| formula | symmetry | method | remark | m_e* [m_0] |
|---|---|---|---|---|
| C14H24Sn2 | C2/m, No. 12 | r²SCAN+D3(BJ)-ATM+SOC | doubtful | 2.36 |